A neutral O vacancy in SrCrSi4O10 (P4/ncc) (site 8f at 0.54 0.46 0.25, O-rich) was studied in r2SCAN+U, where its change of net moment equals 0.0 μB.
Within DFT-r2SCAN, a neutral gallium-site vacancy in MgGa₂SiN₄ (I-42m) (Ga-rich) is found to have a change of net moment of 3 μB.
A neutral oxygen-site vacancy in ε-molybdenum(VI) oxide (site 2e at 0.6 0.25 0.18, O-rich) was studied in r2SCAN+rVV10, where its change of net moment equals 0.0 μB.
Within r2SCAN+U, a neutral strontium-site vacancy in SrTi₄O₈ (P-1) (Sr-rich) is found to have a change of net moment of 0.0 μB.